Q: What does r2SCAN molecular dynamics give for the recoil ejection of F from the surface of initially bare Al(111), then modified (added F: 1.2 per nm²) (kick along the outward normal to the F atom, which has 1 F-Al bond to the surface and is outermost, 0.83 nm² cell at 0 K, one trajectory after a recoil of 6.61 eV) (remark: the fragment may still share charge with the slab where its flight was stopped)?
A: The rise of the F (at 6.83 fs) is 0.54 Å, the rise of the F (at 14.77 fs) is 1.07 Å, the rise of the F (at 22.49 fs) is 1.51 Å, the rise of the F (at 33.21 fs) is 2.04 Å, the rise of the F (at 45.52 fs) is 2.58 Å and the rise of the F (at 56.68 fs) is 3.03 Å.

Task: estimate the r2SCAN molecular dynamics result for the recoil ejection of F from the surface of initially bare cubic TaN(100), then modified (N replaced by 3 F: 1.3 per nm²) (kick along the outward normal to the F atom, which has 1 F-Ta bond to the surface and is outermost, 0.77 nm² cell at 0 K, one trajectory after a recoil of 6.3 eV) (remark: the fragment may still share charge with the slab where its flight was stopped).
Answer: rise of the F (at 7.01 fs) 0.54 Å, rise of the F (at 15.27 fs) 1.07 Å, rise of the F (at 23.46 fs) 1.51 Å, rise of the F (at 34.96 fs) 2.04 Å and rise of the F (at 47.8 fs) 2.58 Å

Q: What does r2SCAN molecular dynamics give for the recoil ejection of F from the surface of fluorinated monoclinic HfO2(-111), with 18.3 F per nm² (kick along the outward normal to the F atom, which has 1 F-Hf bond to the surface and is outermost, 1.31 nm² cell at 0 K, one trajectory after a recoil of 7.656 eV)?
A: The rise of the F (at 6.35 fs) is 0.54 Å, the rise of the F (at 13.81 fs) is 1.07 Å, the rise of the F (at 21.24 fs) is 1.51 Å, the rise of the F (at 31.92 fs) is 2.03 Å, the rise of the F (at 44.6 fs) is 2.56 Å and the rise of the F (at 58.98 fs) is 3.08 Å.